Calculated properties

According to r2SCAN+rVV10, the etch step (*Ge)3GeF + H2O(g) + H2O(g) → (*Ge)3Ge(OH) + HF(g) + H2O(g) (H2O replacing F, with a second H2O as the proton's relay) on Ge(111) with one F on each top Ge atom (1.25 nm² surface cell) has a d(Ge–O) of the new bond in the product of 1.77 angstrom.